DFT results

Compound & Space group & System & Method & Result \\
\hline
SiC & #186 & C-site P at the C-core 30° partial (Shockley type, basal plane), 4H polytype, Burgers vector 1/3⟨1-100⟩, line along ⟨11-20⟩, glide plane (0001), core structure: glide set, with its core atoms paired along the line, one defect per 12.3 Å of line & r2SCAN meta-GGA & d$_{NN}$(P), bulk, q = +1 2.15 Å; Lowdin charge of P, bulk defect in charge state +1 -0.11 e \\
GaAs & #216 & P_Ga substitutional defect at a 30° Shockley partial with Ga core, Burgers vector 1/6⟨112⟩, line along ⟨110⟩, glide plane (111), core structure: glide set, with its core atoms paired along the line, one defect per 16.0 Å of line & r2SCAN meta-GGA & shortest interatomic distance to P at the core in charge state +2 2.34 Å; Loewdin partial charge of the phosphorus atom at the dislocation core, for overall defect charge +2 0.19 e; lowest-energy site to core center distance (q = +2) 0.8 Å; percentage excess in Voronoi volume, in the pristine core, at its preferred site in charge state +2 -0.4 % \\
GaSb & #216 & substitutional P on the Sb site at the Ga-core 30° Shockley partial, Burgers vector 1/6⟨112⟩, line along ⟨110⟩, glide plane (111), core structure: glide set, with its core atoms paired along the line, one defect per 17.3 Å of line & r2SCAN meta-GGA & d$_{NN}$(P), bulk, q = 0 2.43 Å; Lowdin charge of P, bulk defect in charge state 0 -0.05 e; V$_{rel}$ in bulk (charge state 0) -19.8 Å^3 \\